Task: estimate the r2SCAN+rVV10 with HSE06 band edges result for PtTe2/PdSe2 bilayer (remark: this method failed a lab check: barrier for holes).
Answer: valence band lineup (PdSe2 measured from PtTe2) -1.32 eV

Task: estimate the r2SCAN+rVV10 with HSE06 band edges result for WSTe/MoxW1−xTe2 (x = 0.75) bilayer (remark: this method failed a lab check: barrier for holes).
Answer: valence band lineup (Mo0.75W0.25Te2 measured from WSTe) -0.339 eV

Task: estimate the r2SCAN+rVV10 with HSE06 band edges result for ZnPS3/WSe2 bilayer (remark: this method failed a lab check: barrier for holes).
Answer: valence band lineup (WSe2 measured from ZnPS3) 1.53 eV

Q: What does r2SCAN+rVV10 with HSE06 band edges give for CdCl2/PtSTe bilayer (remark: this method failed a lab check: barrier for holes)?
A: The valence band lineup (PtSTe measured from CdCl2) is 3.97 eV.